DFT results

Li$_{3}$AlMo$_{2}$O$_{6}$(AsO$_{4}$)$_{2}$ [P$\bar{1}$], at 300 K by DFT-r2SCAN → frequency below which heat is carried (50%) 71 cm-1, frequency below which heat is carried (90%) 396 cm-1
MnSiO$_{3}$ clinopyroxene, at 300 K by r2SCAN+U → frequency below which heat is carried (50%) 59 cm-1, frequency below which heat is carried (90%) 289 cm-1
Pr3UO6Cl3 [P63/m], at 600 K by DFT-r2SCAN → frequency below which heat is carried (50%) 48 cm-1, frequency below which heat is carried (90%) 420 cm-1
La13Gd3O24 [C2], at 600 K by DFT-r2SCAN → frequency below which heat is carried (50%) 45 cm-1, frequency below which heat is carried (90%) 97 cm-1
SrCa$_{2}$As$_{2}$ [P$\bar{3}$m1], at 600 K by r2SCAN+rVV10 → frequency below which heat is carried (50%) 57 cm-1, frequency below which heat is carried (90%) 115 cm-1
SrLaMgRuO6 [Pc, monoclinic], absolute temperature 600 K by DFT-r2SCAN → frequency below which heat is carried (50%) 53 cm-1, frequency below which heat is carried (90%) 228 cm-1
high-temperature BaGeO$_{3}$, at 300 K by DFT-r2SCAN → frequency below which heat is carried (50%) 38 cm-1, frequency below which heat is carried (90%) 333 cm-1
InTaO4 [Pnc2], at 300 K by DFT-r2SCAN → frequency below which heat is carried (50%) 63 cm-1, frequency below which heat is carried (90%) 164 cm-1
K$_{3}$BAs$_{2}$ [C2/c], at 300 K by r2SCAN+rVV10 → frequency below which heat is carried (50%) 29 cm-1, frequency below which heat is carried (90%) 78 cm-1
Ba$_{3}$SrCa$_{2}$Te$_{6}$ [C2/m], at 300 K by r2SCAN+rVV10 → frequency below which heat is carried (50%) 42 cm-1, frequency below which heat is carried (90%) 84 cm-1
AlMoO(PO$_{4}$)$_{2}$ [P4/ncc], at 300 K by r2SCAN+U → frequency below which heat is carried (50%) 79 cm-1, frequency below which heat is carried (90%) 464 cm-1
Zn$_{3}$BeSe$_{4}$ [I$\bar{4}$2m], at 300 K by DFT-r2SCAN → frequency below which heat is carried (50%) 48 cm-1, frequency below which heat is carried (90%) 92 cm-1
CaZnSbF [P4/nmm], at 300 K by DFT-r2SCAN → frequency below which heat is carried (50%) 46 cm-1, frequency below which heat is carried (90%) 172 cm-1
HgCd$_{3}$Te$_{4}$ [P$\bar{4}$3m], at 300 K by r2SCAN+rVV10 → frequency below which heat is carried (50%) 28 cm-1, frequency below which heat is carried (90%) 79 cm-1
hexagonal LiCdBO$_{3}$, at 300 K by DFT-r2SCAN → frequency below which heat is carried (50%) 58 cm-1, frequency below which heat is carried (90%) 197 cm-1
CrUO4 [Pbcn], at 600 K by r2SCAN+U → frequency below which heat is carried (50%) 66 cm-1, frequency below which heat is carried (90%) 196 cm-1